Calculated properties

[transition-state theory on HSE06-D3(BJ)//r2SCAN+rVV10 with a CCSD(T) cluster correction] single-silanol-terminated (101) surface of α-cristobalite SiO₂ with a hydroxyl density of 4.9 nm⁻², etch step (*O)3SiF + H2(g) → (*O)2SiHF + *OH (H2 breaking the Si-O back bond), 1.63 nm² cell (remark: r2SCAN+rVV10 missed its lab check on barriers): log10(r/s⁻¹) for barrier crossing per vacant site from the gas at 1 Torr and 25 °C = -43.1, log10(r/s⁻¹) for barrier crossing per vacant site from the gas at 1 Torr and 250 °C = -23.0, log10(r/s⁻¹) for barrier crossing per vacant site from the gas at 1 Torr and 600 °C = -12.2
[r2SCAN ΔSCF on HSE06 geometries] layer of SiO₂ on top of Si₃N₄, O atom (bonded to 2 Si at 1.61 to 1.67 Å with an angle of 125°; 2.3 Å from the defect's centre; 0.8 Å into the amorphous Si3N4 from the interface) at a Si dangling bond (backed by two N and one O) with added Cl (charge 0; 0.1 Å into the amorphous SiO2 from the interface) in a stack (remark: atoms' shifts narrowly missed their lab check; one small model of the interface; includes this model's interface dipole): O 1s binding energy shift relative to the average inside the defect-free amorphous SiO₂ = -0.30 eV